Simulation summary

At the r2SCAN+rVV10 on rescaled rev-vdW-DF2 geometries level, interstitial hydrogen just below the tungsten (110) surface (the most weakly bound atom of an adsorbed layer of 10.5 H atoms/nm² (6 per cell), with the others left on the surface, most stable site 2.15 to 4.3 Å deep) (remark: the same calculation in rev-vdW-DF2 missed its lab check on pure metals) shows a ΔE relative to on-surface H of 1.65 eV. At the RPBE on rescaled rev-vdW-DF2 geometries level, subsurface interstitial H under the Si-terminated hexagonal MoSi<sub>2</sub>(10-11) surface (the most weakly bound atom of an adsorbed layer of 9.8 H atoms/nm² (7 per cell), with the others left on the surface, most stable site up to 2.15 Å deep) (remark: the same calculation in rev-vdW-DF2 missed its lab check on pure metals) shows a ΔE relative to on-surface H of 1.15 eV. At the r2SCAN+rVV10 on rescaled rev-vdW-DF2 geometries level, interstitial hydrogen just below the palladium (111) surface (the most weakly bound atom of an adsorbed layer of 10.1 H atoms/nm² (6 per cell), with the others left on the surface, most stable site up to 2.15 Å deep) (remark: the same calculation in rev-vdW-DF2 missed its lab check on pure metals) shows a ΔE relative to on-surface H of 0.42 eV. At the BEEF-vdW on rescaled rev-vdW-DF2 geometries level, subsurface H interstitial in Si-terminated C49-TiSi<sub>2</sub>(021) (axes a < c < b, the most weakly bound atom of an adsorbed layer of 9.8 H atoms/nm² (8 per cell), with the others left on the surface, most stable site 2.37 to 4.73 Å deep) (remark: the same calculation in rev-vdW-DF2 missed its lab check on pure metals; the real surface would probably be partly covered by its own adatoms; metastable, as a structure with another adatom moved lies lower) shows a ΔE relative to on-surface H of 1.29 eV.